Simulation summary

Formula & Space group & Method & Result \\
\hline
KPH2S2 & C2/c & r2SCAN meta-GGA & largest phonon frequency in the Brillouin zone 2385 cm-1; highest LO phonon frequency at Γ 2385 cm-1; first moment of the normalized phonon density of states 584 cm-1; θ$_{D}$ (from mean phonon frequency) 1121 K; maximum phonon gap width Δω$_{max}$ 1274 cm-1; zero-point energy 108.7 meV atom⁻¹ \\
SbSeI & Pnma & HSE06 + SOC & number density of carriers of each sign without doping at 900 K 4.3e+15 per cm³ \\